Simulation summary

We ran HSE06 + spin-orbit coupling on free carriers (electrons) in ordered inverse spinel Mg$_{2}$TiO$_{4}$ and found that its thermoelectric power (TEP) at 600 K with doping of 1e+18 per cubic centimetre is -775 μV/K, its thermoelectric power (TEP) at 600 K with doping of 1e+19 per cubic centimetre is -577 μV/K, its thermoelectric power (TEP) at 600 K with doping of 1e+20 per cubic centimetre is -380 μV/K and its thermoelectric power (TEP) at 600 K with doping of 1e+21 per cubic centimetre is -191 μV/K.
When LaCu$_{7}$O$_{12}$ [Im$\bar{3}$, #204] is calculated with r2SCAN meta-GGA, the centroid of the La-projected phonon DOS is 150 1/cm, the centroid of the Cu-projected phonon DOS is 262 1/cm and the centroid of the O-projected phonon DOS is 443 1/cm.